Q: What does WC give for cadmium titanate (space group R3c) (remark: doubtful: it includes the strain energy of another functional's geometry)?
A: The ΔHf is -2.43 eV per atom.
In the lab, CdTiO3 (phase not stated) shows a formation enthalpy of -1231 kJ/mol (298 K).

Q: What does BEEF-vdW give for Ir₅WTi₃Ta₃ (space group Cmmm) (2 + 2 superlattice) (remark: doubtful: it includes the strain energy of another functional's geometry)?
A: The ΔHf is -0.57 eV per atom.

Q: What does OFR2 give for an isolated sheet of Ta₂CSeTe (remark: doubtful: it includes the strain energy of another functional's geometry)?
A: The ΔHf is -0.70 eV per atom.

Task: estimate the r2SCAN+D3(BJ) result for ZrTiSSe3 (space group Cm).
Answer: ΔHf -1.49 eV per atom

Task: estimate the WC result for Ti₆GeSb (space group Amm2) (1 + 1 superlattice).
Answer: ΔHf -0.42 eV per atom

Q: What does r2SCAN give for RuInSn (space group P4/nbm) (2 + 2 superlattice)?
A: The ΔHf is -0.13 eV per atom.

Q: What does WC give for AuNiZrSi₂ (space group I-4m2) (remark: doubtful: it includes the strain energy of another functional's geometry)?
A: The ΔHf is -0.58 eV per atom.

Task: estimate the SevenNet-l3i5 (machine-learned potential) result for NiMnCo₂Fe₄ (space group Pmmm) (1 + 1 superlattice) (remark: doubtful: it relaxed to a cell whose proportions differ from the given one's by over 8%).
Answer: ΔHf -0.06 eV per atom